First-principles data

PBEsol run on cubic Nb3Sb (Pm-3n), -1.2% biaxial strain parallel to (110) finished: mean density of states in a window of roughly ±0.2 eV centred on EF = 0.580 states/eV per atom, energy relative to the unstrained structure = 5.181 meV atom⁻¹, direction-averaged in-plane stress σip (positive for tension) = -3.952 GPa